DFT results

CoGa intermetallic, (110)-oriented film, thickness ≈ 12 Å, Ti substituted for the outermost Ga
functional: PBEsol
work function: 4.70 eV

GaSe, neutral Ga-on-Se antisite in a sheet, 36-atom cell
functional: LDA
net spin moment of the cell: 0.996 μB
largest spin moment on one atom: 0.263 μB

titanium vanadium oxide TiVO4 (space group I-4m2), (100) slab, film 5.7 angstroms in thickness
functional: PET-OMat-S (machine-learned potential)
surface energy: 0.61 J/m2

LaPtIn intermetallic (space group P-62m), (10-10) slab, film 6.6 angstroms in thickness
functional: PBEsol
density of states within about 0.2 eV of the Fermi level: 0.818 states/eV per atom

In2AlP2As(11-20) slab (space group P3m1), film 4.2 angstroms in thickness
functional: PBE
ionization potential: 5.50 eV

InGaSSe (space group R3m)
functional: PBE
calculated band gap: 0.77 eV

dihafnium sulfide(10-10) slab (space group P6_3/mmc), film 8.8 angstroms in thickness
functional: PBE
work function: 3.91 eV

rock salt indium mononitride(001) slab, film 9.3 angstroms in thickness
functional: PBE
remark: doubtful
density of states within about 0.2 eV of the Fermi level: 0.061 states/eV per atom